Calculated properties

rev-vdW-DF2 gives the band of the O-H stretch of weakly hydrogen-bonded OH bonded to Si (the lower in wavenumber of 2 such; one mode per cell) at the reacting site before the step O-H* + GaMe3 → O-GaMe2* + CH4 on α-cristobalite SiO2(101) with 4.9 single silanols per nm² (1.6 nm² cell) (remark: not checked against measurements) an I_IR per cell (E ⊥ surface) of 17 km/mol.